Computed values

Formula & System & Theory & Remark & Harmonic vibrational frequency (intensity-weighted average) [cm-1] \\
\hline
(101)-oriented alpha-cristobalite SiO$_2$ with 4.9 surface NH$_2$ sites per nm² & band of the rock of NH2 bonded to Si (mixed with the motion of the slab's own bonds; Si-N stretch of NH2 bonded to Si; 4 modes per cell) at the reacting site after the step N-H* + HfCl4 → N-HfCl3* + HCl, 1.6 nm² surface cell & DFT (PBEsol) & such values missed their lab check in r2SCAN+rVV10; one of several forms of this termination; the product may have lower forms & 884 \\